## Ti-V compound TiV3 [No. 63], (001) slab, 6.3 Å thick film
r2SCAN+rVV10 results
work function: 4.8 eV